Simulation summary

Task: estimate the LAK on r²SCAN geometries result for an O atom (bonded to 2 In and 1 Ga; 3.13 Å from the defect) at interstitial H (charge -1; as H on metal; nearest metals Zn at 1.6 Å, Ga at 1.9 Å, Zn at 2.7 Å, Zn at 3.0 Å and Zn at 3.6 Å) in non-crystalline InGaZnO4 (remark: such values missed their lab check; a learned potential made the glass; usually not the lowest form at this charge; the sign means little, as η is near 1).
Answer: ¹⁷O quadrupole coupling C_Q (eQV_zz/h) -3.67 MHz